DFT results

Crystal; Case; Functional; Remark; C_Q (e²qQ/h) of ¹⁷O [MHz]; Electric-field-gradient (EFG) asymmetry η
amorphous InGaZnO4; "O atom (neighbours Ga at 1.87 Å (which has 4 O), Ga at 1.87 Å (4 O), In at 2.13 Å (4 O); 2.81 Å from the defect) at an O vacancy holding one H (charge +1; as H on metal; the missing O was bonded to 3 In and 1 Ga; nearest metals In at 2.2 Å, Ga at 2.3 Å, In at 2.3 Å, In at 2.7 Å and Ga at 3.6 Å)"; DFT (r2SCAN); "such values missed their lab check; a learned potential made the glass"; 6.89; 0.26